r²SCAN predicts that a lutetium atom occupying a strontium lattice site in SrCaN₄ (space group C2) (1-in-4 replacement) has an energy of substitution of -0.45 eV.
GGA-PBEsol gives an iron atom occupying a nickel lattice site in VRuNiGa (space group I4̄m2) (1-in-8 replacement) an energy of substitution of 0.18 eV.
HSE predicts that a neutral Bi-on-Ca antisite in CaLa2CBi (space group P4/mmm) (30-atom cell, from the pure elements) (remark: doubtful: it includes the strain energy of another functional's geometry) has a formation energy E_f of 0.16 eV.
GGA-PBEsol gives a neutral vacancy on the aluminum sublattice (next to 2 As and 2 Sb) in Al₄As₃Sb (space group I2₁2₁2₁) (32-atom supercell, referenced to the pure elements) a formation energy E_f of 2.83 eV.
PET-OMAD-S (machine-learned potential) predicts that a silicon atom occupying a phosphorus lattice site (next to 4 In) in InGaP₂ (space group P4̄m2) (1-in-12 replacement) has an energy of substitution of 1.53 eV.
MACE-MPA-0 (machine-learned potential) predicts that the HfTiSi (0 1 0) surface (space group Pnma) (slab thickness = 7.3 Å) has a surface formation energy of 2.12 J/m².
vdW-DF3-opt1 gives the AgInBi (0 0 1) surface (space group Immm) (slab thickness = 17.6 Å) a WF of 4.53 eV.
HSE06+D3(BJ) gives a neutral vacancy on the tellurium sublattice (site 3 of 3) in Hf₂Zr₂S₅Te₃ (space group P1) (24-atom host supercell) a DOS near E_F (about ±0.4 eV) of 0.192 states/eV per atom.
mBEEF gives Co substituting for Zr in AlB2-type ZrB2 (space group P6/mmm) (1 in 8) a DOS near E_F (about ±0.4 eV) of 0.171 states/eV per atom, a spin polarization ratio near the Fermi energy of -14.77 %, a net magnetic moment of the simulation cell (spin only) of 2.585 Bohr magnetons and a largest local spin magnetic moment μ_spin of 2.048 Bohr magnetons.
rVV10 predicts that GeSbTe₃ (space group R3m) has an atomic volume of 31.9 A^3/atom.
GGA-PBEsol gives Fe₂Pd₉Ni (space group P4/mmm) a DOS near E_F (about ±0.4 eV) of 1.133 states/eV per atom, a spin polarization ratio near the Fermi energy of -38.60 % and a largest local spin magnetic moment μ_spin of 3.282 Bohr magnetons.
HSE predicts that ScCo₂In (space group P4/mmm) has a DOS near E_F (about ±0.4 eV) of 0.237 states/eV per atom.
SCAN predicts that ScInW₂O₈ (space group P3̄m1) has a strong-absorption edge at α = 10 × 10⁴ cm⁻¹ of 4.772 eV, a reflectance (589 nm) of 11.11 %, a real part of the complex refractive index at 589 nm of 2.000, an extinction coefficient κ (λ = 589 nm) of 0.000, a real part of the complex refractive index at 193 nm of 1.997 and an extinction coefficient κ (λ = 193 nm) of 1.650.
SevenNet-l3i5 (machine-learned potential) predicts that Y₃CBi (space group P6₃/mmc) has a G_VRH of 10.48 GPa, a polycrystalline Young's modulus (Hill) of 29.71 GPa, an elastic tensor component C11 of 100.3 GPa, an elastic tensor component C12 of 44.74 GPa, an elastic tensor component C13 of 34.35 GPa and an elastic tensor component C33 of 114.8 GPa.
Experiment gives Au (Fm-3m) a mean surface energy of 1.41 J/m² (near melting point). SevenNet-0 (machine-learned potential) predicts that the (311) surface of Au (space group Im-3m) (9.3 Å film) has a surface formation energy of 0.67 J/m².
GGA-PBEsol gives YScAg₄ (space group P1̄) an atomic volume of 19.3 A^3/atom.
r2SCAN+SOC gives the Pt₅Cu₇ (0 1 0) surface (space group C2/m) (slab thickness = 12.1 Å) (remark: doubtful: it includes the strain energy of another functional's geometry) a surface formation energy of 1.79 J/m².
r2SCAN+D3(BJ) gives a neutral vacancy on the rhodium sublattice (5-fold site) in SrRh₂Sn₂ (space group P4/nmm) (30-atom host supercell) a DOS near E_F (about ±0.4 eV) of 0.518 states/eV per atom.
GGA-PBEsol predicts that a vanadium atom occupying a tungsten lattice site in WPbO₄ (space group P2₁3) (1-in-4 replacement) has a net magnetic moment of the simulation cell (spin only) of 0.999 Bohr magnetons and a largest local spin magnetic moment μ_spin of 0.276 Bohr magnetons.
HSE predicts that the CoPdNi₂ (1 1 0) surface (space group P4/mmm) (slab thickness = 3.6 Å) has a computed band-gap energy of 0.00 eV.
DFT-LDA predicts that the ScNb₂B₆ (101̄0) surface (space group P6/mmm) (slab thickness = 9.3 Å) has a WF of 4.97 eV.
TPSS predicts that a neutral Ir vacancy in C15 ScIr2 (space group Fd-3m) (24-atom cell, Ir-rich) (remark: doubtful: it includes the strain energy of another functional's geometry) has a formation energy E_f of 2.12 eV.
r²SCAN predicts that a hafnium atom occupying a titanium lattice site in TiNbAlC (space group P3̄m1) (1-in-8 replacement) has a DOS near E_F (about ±0.4 eV) of 0.327 states/eV per atom.
GGA-PBEsol gives a sodium atom occupying a copper lattice site (site 2 of 2) in famatinite-type Cu₃AsSe₄ (1-in-15 replacement) an energy of substitution of -0.69 eV.
GGA-PBEsol predicts that YHg₃ (space group P6₃/mmc) has a formation enthalpy of -0.49 eV per atom.
PET-MAD-S 1.6 (machine-learned potential) predicts that a strontium atom occupying a lanthanum lattice site in CaLaPd₅P₂ (space group P4/mmm) (1-in-4 replacement) has an energy of substitution of 0.74 eV.
SCAN+rVV10 gives a neutral vacancy on the rhodium sublattice in Mg₃RhAg (space group Cmcm) (30-atom host supercell) a DOS near E_F (about ±0.4 eV) of 0.367 states/eV per atom.
SevenNet-0 (machine-learned potential) gives Zr₂ScFe₂Cu (space group I4mm) a G_VRH of 5.80 GPa, a polycrystalline Young's modulus (Hill) of 17.14 GPa, a maximum zone-centre phonon frequency ω_max of the modelled cell of 225.2 cm^-1, an enthalpy of mixing ΔH_mix from the P4/mmm end members Sc₃Fe₂Cu and Zr₃Fe₂Cu of -17.82 meV per atom and a Voigt-Reuss-Hill Poisson ratio ν_VRH of 0.477.
DFT-LDA gives the (110) surface of Ni3AgAl4 (space group P4/mmm) (6.1 Å film) (remark: doubtful: it includes the strain energy of another functional's geometry) a surface formation energy of 1.75 J/m².
rVV10 gives Ta₂WMoSe₈ (space group P3m1) a DOS near E_F (about ±0.4 eV) of 0.380 states/eV per atom.
HSE predicts that a gallium atom occupying a copper lattice site in MnPtCu₂ (space group I4/mmm) (25% Ga-doped) has a DOS near E_F (about ±0.4 eV) of 0.229 states/eV per atom, a spin polarization ratio near the Fermi energy of -2.57 %, a net magnetic moment of the simulation cell (spin only) of 8.768 Bohr magnetons and a largest local spin magnetic moment μ_spin of 4.317 Bohr magnetons.
GGA-PBEsol predicts that a neutral vacancy on the scandium sublattice in Y₃Sc₂ (space group R3̄m) (yttrium-rich, 35 atoms/cell) has a formation energy E_f of 1.84 eV.